First-principles data

vdW-DF2 predicts that KGa6 (Pm-3m) has a formation energy per atom of 0.0 eV atom⁻¹.
GW (G0W0@PBEsol) predicts that aluminium tetraoxycarbide (Cmc21) ((001) in-plane biaxial strain of -1%) has a calculated minimum direct energy gap of 6.002 eV.
PET-OMat-S (machine-learned potential) predicts that PbSn2HgSe4 (Cmmm) has a cell volume per atom of 28 Å3/atom.
MACE-MPA-0 (machine-learned potential) gives HfPt6Al (Amm2) a Voigt–Reuss–Hill shear modulus of 87.59 GPa, a Young's modulus E in the Hill approximation of 234.3 GPa, a ν_VRH of 0.338, an aggregate compressional wave velocity VP of 4.435 km s⁻¹, a polycrystalline shear wave velocity of 2.196 km s⁻¹ and a Debye characteristic temperature from elastic data of 292.9 K.